{"formula": "Ba2InIrO6", "sg": "Fm-3m", "xc": "r2SCAN meta-GGA", "reflectance (450 nm) [%]": 20, "reflectance (550 nm) [%]": 19, "reflectance (633 nm) [%]": 23, "reflectance (650 nm) [%]": 22}
{"formula": "PdIr3Sr2Si4", "sg": "P-4m2, no. 115", "xc": "r2SCAN meta-GGA", "reflectance (450 nm) [%]": 49, "reflectance (550 nm) [%]": 55, "reflectance (633 nm) [%]": 67, "reflectance (650 nm) [%]": 69}
{"formula": "Ga3Mg", "sg": "I4/mmm, no. 139", "xc": "r2SCAN meta-GGA", "reflectance (450 nm) [%]": 88, "reflectance (550 nm) [%]": 88, "reflectance (633 nm) [%]": 88, "reflectance (650 nm) [%]": 87}
{"formula": "Ga2ZnMgLa", "sg": "I-4m2, no. 119", "xc": "r2SCAN meta-GGA", "reflectance (450 nm) [%]": 56, "reflectance (550 nm) [%]": 53, "reflectance (633 nm) [%]": 55, "reflectance (650 nm) [%]": 55}